DFT results

LiHSe [R3m, rhombohedral]
functional: DFT-LDA
energy of formation: -0.63 eV per atom

TaCr₂N [Cmmm, orthorhombic]
functional: r2SCAN+rVV10
energy of formation: -0.36 eV per atom

Ti₃GaB₄ [Pmmm, orthorhombic]
functional: r2SCAN meta-GGA
energy of formation: -0.91 eV per atom

LuNbS₄ [P2/c, monoclinic]
functional: r2SCAN+SOC
energy of formation: -1.50 eV per atom